Computed values

At the r2SCAN+rVV10 level, Cl-covered Rh(100) at a coverage of 13.9 Cl atoms/nm², starting from the clean surface (1.15 nm² slab cell) (remark: a rebuilt layer, which a real surface needn't reach; from a provisional projection; its electronic state is in doubt; r2SCAN+rVV10's magnetism here may be an artefact) shows a mean ICOHP in the starting surface of the rhodium–rhodium back bonds that remain intact, surface Rh subsequently bonded to 2 added Cl of -1.32 eV and a final-state average ICOHP of the unbroken back bonds to Rh of surface Rh atoms having 2 added Cl neighbours of -1.21 eV.